Simulation summary

| Compound | Space group | Case | Theory | Remark | Result |
|---|---|---|---|---|---|
| initially bare Ir(111), after adsorbing 3.9 Br per nm² | - | 0.76 nm² cell | RPBE//r²SCAN+rVV10 | r2SCAN+rVV10 missed its lab check on level shifts | WF 4.42 eV; ΔWF vs. unmodified surface -0.94 eV |
| C | Fd-3m | Ru_C, charge q = 0, n_def = 1×10²⁰ cm⁻³ | HSE06 (partly with r²SCAN force constants) + T-matrix and Boltzmann transport | the same calculation in r2SCAN missed its lab check; from a small supercell, whose images affect the defect strongly | mean phonon-defect scattering rate τ⁻¹ at a frequency of 4 THz 6.3 ns⁻¹; mean phonon-defect scattering rate τ⁻¹ at a frequency of 6 THz 750 ns⁻¹; mean phonon-defect scattering rate τ⁻¹ at a frequency of 8 THz 120 ns⁻¹; mean phonon-defect scattering rate τ⁻¹ at a frequency of 12 THz 48 ns⁻¹; mean phonon-defect scattering rate τ⁻¹ at a frequency of 16 THz 93 ns⁻¹; mean phonon-defect scattering rate τ⁻¹ at a frequency of 24 THz 110 ns⁻¹ |
| single Ni atom adsorbed on the Cl-passivated Si(100)-2×1 surface with one Cl per dimer atom | - | - | r²SCAN+rVV10 | this method missed its lab check on barriers; it lies within the top layers, so is no ordinary adatom | hopping barrier along the easiest diffusion direction 1.357 eV; hopping diffusion barrier along the second easiest direction 1.364 eV |
| TaF/Al3Ta(110) (Al-terminated) | - | - | rev-vdW-DF2 | - | d_min(Ta–Al), adsorbate Ta to surface Al 2.67 Å; d(Ta–F) in the adsorbate 1.88 Å |
| 2H-MoSe2 (P63/mmc) with Re on 3.12% of the Mo sites (5.0×10²⁰ cm⁻³) | - | bulk layered crystal, periodic array of neutral dopants, at the undoped r2SCAN+rVV10 lattice, no spin-orbit coupling | r²SCAN on r²SCAN+rVV10 geometries | not checked against measurements; one dopant per cell can't show mixed charge states | free electrons per dopant 1 |
| amorphous InGaZnO4 cooled from the melt at 3 K/ps | - | Ga atom (bonded to 4 O; 2.33 Å from the defect) at interstitial H (charge -1; as a hydroxyl; nearest metals Zn at 2.3 Å, Ga at 2.3 Å, In at 2.5 Å, Ga at 2.8 Å and In at 2.8 Å) | r2SCAN | such values missed their lab check; a learned potential made the glass; it may ionize in a larger cell; metals trap two of the electrons, and in HSE06 such forms are almost never as stable as charge +1; the sign means little, as η is near 1 | ⁷¹Ga NMR quadrupolar coupling parameter C_Q 11.5 MHz; ηQ 1 |
| a-InGaZnO (In:Ga:Zn = 1:3:2) | - | Zn atom (bonded to 5 O; to 4 O without the defect; 3.33 Å from the defect) at an O vacancy (charge 0; the missing O was bonded to 3 Ga; nearest metals Ga at 1.4 Å, Ga at 1.6 Å, Ga at 3.3 Å, Zn at 3.3 Å and Zn at 3.3 Å) | r2SCAN | such values missed their lab check; a learned potential made the glass | C_Q (e²qQ/h) of ⁶⁷Zn 28.0 MHz; ηQ 0.31 |
| t-HfO2 (110) slab in vacuum (P42/nmc, 6 cation layers) | - | planes indexed in a 3.6 × 3.6 × 5.2 Å lattice, strained by +1.5% along both in-plane axes, bare surfaces, constrained to retain its symmetry | r²SCAN+rVV10 | not checked against measurements; keeps its phase only while its symmetry is held | mean cation–O bond length for 2-coordinate O at the surface 2.05 Å; mean Bader charge qB of μ_2-O at the surface -1.27 e; mean cation–O bond length for 4-coordinate O at the surface 2.25 Å; mean Bader charge qB of μ_4-O at the surface -1.34 e |
| β-Ga2O3 (C2/m) with Hf on 8.33% of the Ga sites (3.2×10²¹ cm⁻³) | - | periodic array of neutral dopants, site beside 6 O, at the undoped r2SCAN lattice, no spin-orbit coupling | TASK on r²SCAN geometries | not checked against measurements | rigid-band EF − E_CBM of the pure host at equal electron concentration 1.813 eV; rigid-band DOS at EF of the host at the same n-type carrier concentration 3.6e+21 per eV per cm³ |
| gas-phase reaction Co(acac)(C4H6) → Co(acac) + butadiene | - | C4H6: butadiene, acac: acetylacetonato | a collision-limit estimate on r²SCAN-D4//PBE0-D3(BJ) | not checked against measurements; a ground state's spin is unsure | log10 of the upper limit to the high-pressure-limit rate constant (s⁻¹) at 200 °C -5.9; log10 of the upper limit to the high-pressure-limit rate constant (s⁻¹) at 300 °C -1.5; log10 of the upper limit to the high-pressure-limit rate constant (s⁻¹) at 400 °C 1.6 |
| amorphous Ga-Zn oxide (Ga:Zn = 1:2) | - | Zn atom (neighbours O at 1.91, 1.92 and 1.95 Å; H at 1.66 Å; nearest metal Zn at 2.81 Å; 1.66 Å from the defect) at an O vacancy holding two H (charge 0; as two H on metals; the missing O was bonded to 2 Ga and 1 Zn; nearest metals Ga at 1.8 Å, Zn at 2.0 Å, Zn at 2.5 Å, Zn at 2.6 Å and Zn at 3.5 Å) | HSE06 on r²SCAN geometries | such values missed their lab check; a learned potential made the glass; includes a lasting rearrangement of the glass | C_Q (e²qQ/h) of ⁶⁷Zn 13.9 MHz; ηQ 0.38 |
| a-InGaZnO (In:Ga:Zn = 3:2:1) | - | O atom (bonded to 3 In and 1 Ga; 2.72 Å from the defect) at an O vacancy (charge 0; the missing O was bonded to 2 In and 2 Ga; nearest metals In at 1.9 Å, Ga at 2.2 Å, In at 2.3 Å, Ga at 2.4 Å and In at 2.9 Å) | r2SCAN | such values missed their lab check; a learned potential made the glass | ¹⁷O QCC (C_Q) 1.64 MHz; ηQ 0.87 |